Calculated properties

Task: estimate the HISS result for H added to a threefold-coordinated Si atom (bonded to three C) near the 4H-SiC(1-100)–SiO2 interface (d = 0.3 Å into 4H-SiC from interface 1) (remark: one site in one model; shallow levels aren't counted; a lower structure may be missing).
Answer: q (stable for all EF in the 4H-SiC gap) 0.00 e